Computed values

Crystal	Space group	Method	E$_{form}$ [eV per atom]
CsOsF6	R-3	MS0	-2.09
Nb$_{3}$WS$_{8}$	R-3m	BEEF-vdW	-0.92
K$_{3}$OI	Pm-3m	DFT (LDA)	-1.64
AuBiF$_{4}$	I4$_{1}$/amd	vdW-DF	-1.88